Task: estimate the PET-OMat-S (machine-learned potential) result for ordered AuCl0.5Br0.5 (P3m1).
Answer: enthalpy of formation 0.00 eV/atom

Task: estimate the r2SCAN result for NaNbF3 (Pm-3m) (P = 12 GPa).
Answer: V/N 13.7 Å³ per atom

Experimentally, TiAl (tetragonal P4/mmm) has a = 2.826, c = 4.074 Å (phase in multiphase Dy-doped Ti-Al alloy, XRD Rietveld refinement). Experimentally, TiAl (γ, L1_0, P4/mmm) has a density of 3.837 g/cm³.
Task: estimate the PBE result for gamma-TiAl (P4/mmm).
Answer: ρ 3.829 g/cm3, mean distance to the closest neighbouring atom 2.826 Å, lattice constant a 2.826 Å, unit cell dimension c 4.065 Å and avg. NN distance at the Ti site (12 neighbors) 2.842 Å

Task: estimate the PET-OMAD-S (machine-learned potential) result for WVGe2 (Pmm2).
Answer: Voigt–Reuss–Hill shear modulus 72.79 GPa, Hill-averaged Young's modulus 192.7 GPa, ν (Hill average) 0.324, longitudinal wave velocity of the polycrystalline aggregate 5.122 km s⁻¹, isotropic aggregate V_S 2.614 km s⁻¹ and Θ_D (elastic) 355.1 K

Q: What does PET-OMat-S (machine-learned potential) give for Co2RuSi6 (P-3m1)?
A: The V/N is 13.6 Å³ per atom.

Q: What does PBE give for MnPtNi2 (Pmmm) (+0.5% uniaxial deformation along [001])?
A: The V/N is 12.9 Å³ per atom.

Q: What does PBEsol give for cubic SrRuO3 (Pm-3m)?
A: The electronic density of states near the Fermi level (within about 0.2 eV) is 0.597 states/eV per atom and the spin polarization near E_F is 8.81 %.

Q: What does PBE+D3(BJ) give for InGaSSe (R3m)?
A: The enthalpy of formation is -0.54 eV/atom.

Q: What does rev-vdW-DF2 give for WTa3Se6Te2 (P3m1) (remark: doubtful)?
A: The electronic density of states near the Fermi level (within about 0.4 eV) is 0.575 states/eV per atom.

Task: estimate the PBEsol result for Ir2Pt2GeSi3 (Pm) (+1% uniaxial deformation along [100]).
Answer: V/N 14.8 Å³ per atom

Task: estimate the PET-OMat-S (machine-learned potential) result for Sn2GePb (I212121).
Answer: enthalpy of formation 0.13 eV/atom

Q: What does PBEsol give for a freestanding sheet of ZrMo2O8 (uniaxial ΔL/L_0 = +1.6% along the in-plane direction orthogonal to a shortest lattice vector) (remark: doubtful)?
A: The directionally averaged hole effective mass (harmonic mean) is 5.925 mₑ.